DFT results

At the HSE06 hybrid DFT level, Sn substituting for Hf next to Nb substituting for Hf in monoclinic HfO₂ [P2₁/c] (charge 0, spin 1/2, about C1 symmetry, nucleus: Hf with 7 O at 2.05 to 2.25 Å, 3.4 Å from the atom with the most spin) shows a local spin population from Voronoi analysis of 0.007 electrons and a d-projected spin magnetization within the atom's PAW sphere of 0.006 electrons.